DFT results

When ordered K2PtSe0.5S1.5 (C2) is calculated with HISS (remark: doubtful: it includes the strain energy of another functional's geometry), the K2PtSe2–K2PtS2 mixing energy (Immm endmembers as reference) is 5.064 meV atom⁻¹.